Calculated properties

Task: estimate the DFT (r2SCAN) result for Sc₄C₂S (R-3m, rhombohedral).
Answer: energy of formation -1.1 eV per atom

Q: What does strained cells' stresses (r2SCAN+rVV10) give for Cu₂SiS₃ (Cmc2₁, orthorhombic)?
A: The longitudinal modulus, as AMSET was given it is 145 GPa.

Q: What does an independent-particle absorption spectrum (r2SCAN+D4, shifted to HSE06's gap) give for CdSb4Te7 (P-3m1)?
A: The calculated height of the onset of absorption above the band gap is 0.21 eV, the birefringence at 589 nm is 0.881 and the refractive index at 589 nm is 5.50.

Task: estimate the DFT (r2SCAN) result for Zr₄NiSb (P4/mcc, tetragonal) (spin polarization neglected).
Answer: shear modulus 34.9 GPa and Young's modulus 95.1 GPa

Q: What does DFT (r2SCAN) give for BaNi₂F₆ (Pnma, orthorhombic)?
A: The volume is 14 Å³ per atom.

Q: What does HSE06, of the electrons alone, at long wavelengths give for β-AgVO3 (Cm)?
A: The birefringence is 0.163 and the refractive index is 2.062.

Q: What does DFT (r2SCAN) give for NiAs-type ScTe (P63/mmc)?
A: The ratio of the second-greatest to the greatest of the three principal plasma energies is 0.73, the share of sunlight that a flat surface absorbs is 58 %, the transmittance of daylight through a film 10 nm thick is 62 %, the plasmonic quality −ε1/ε2 at 633 nm is 0.00, the reflectance at 633 nm is 31 % and the contrast of the reflectance between polarisations at 633 nm is 13 points.

Task: estimate the hybrid DFT (HSE06) result for BaGa₂GeSe₆ (P1, triclinic).
Answer: net moment 0.0 μB per atom